When the CCC(C)O adsorbate on Mo(110) is calculated with rev-vdW-DF2, the shortest adsorbate-to-substrate C–Mo bond distance is 2.04 Å, the shortest adsorbate-to-substrate O–Mo bond distance is 2.13 Å, the maximum C-C bond length within the adsorbate is 1.48 Å and the C–O bond length in the adsorbate is 1.40 Å.